Simulation summary

transition-state theory on r2SCAN+rVV10 predicts that 1,3-diisopropylimidazol-2-ylidene adsorbed on clean Ru(0001) (1.01 nm² of surface per supercell) (remark: crowded by its periodic images) has an Arrhenius activation energy Ea,des for desorption of the intact molecule, T = 250 °C of 3.32 eV, a lg(A/s⁻¹) for desorption of the undissociated molecule, T = 250 °C of 19.9, a log10 of the rate coefficient for molecular desorption in s⁻¹ at 150 °C of -19.7, a log10 of the rate coefficient for molecular desorption in s⁻¹ at 250 °C of -12.1, a log10 of the rate coefficient for molecular desorption in s⁻¹ at 350 °C of -7.0 and a log10 of the rate coefficient for molecular desorption in s⁻¹ at 450 °C of -3.3.